First-principles data

Within HSE03, ordered Mg0.4Cd0.2Hg0.4S0.4Te0.6 in Cm (remark: doubtful: it includes the strain energy of another functional's geometry) is found to have a ΔE_mix vs. Cm Cd3Hg2S2Te3 and Cm Mg3Hg2S2Te3 of -2.652 meV/atom.